At the LAK on r²SCAN geometries level, a Zn atom (bonded to 4 O; 3.46 Å from the defect) at an O vacancy holding one H (charge -1; as H on metal; the missing O was bonded to 2 Ga and 1 Zn; nearest metals Ga at 1.4 Å, Ga at 1.6 Å, Zn at 1.7 Å, Zn at 3.2 Å and Zn at 3.3 Å) in non-crystalline Ga-Zn oxide of metal composition Ga:Zn = 1:5 (remark: such values missed their lab check; a learned potential made the glass; it may ionize in a larger cell; metals trap two of the electrons, and in HSE06 such forms are almost never as stable as charge +1) shows a ⁶⁷Zn NQCC (C_Q) of 19.6 MHz.
According to HSE06 on r²SCAN geometries, a Zn atom (bonded to 4 O; 2.77 Å from the defect) at an O vacancy holding one H (charge -1; as H on metal; the missing O was bonded to 1 Ga and 3 Zn; nearest metals Zn at 1.7 Å, Ga at 1.9 Å, Zn at 1.9 Å, Zn at 2.0 Å and Zn at 3.5 Å) in amorphous Ga-Zn oxide (Ga:Zn = 1:2) (remark: such values missed their lab check; a learned potential made the glass; it may ionize in a larger cell; metals trap two of the electrons, and in HSE06 such forms are almost never as stable as charge +1) has a ⁶⁷Zn NQCC (C_Q) of 14.0 MHz.
According to HSE06 on r²SCAN geometries, a Zn atom (bonded to 4 O; 2.35 Å from the defect) at interstitial H (charge -1; as a hydroxyl; nearest metals Zn at 2.4 Å, Zn at 2.4 Å, Zn at 2.4 Å, Zn at 2.6 Å and Zn at 2.7 Å) in non-crystalline In-Zn oxide of metal composition In:Zn = 1:5 (remark: such values missed their lab check; a learned potential made the glass; metals trap two of the electrons, and in HSE06 such forms are almost never as stable as charge +1; includes a lasting rearrangement of the glass; the sign means little, as η is near 1) has a ⁶⁷Zn NQCC (C_Q) of 22.0 MHz.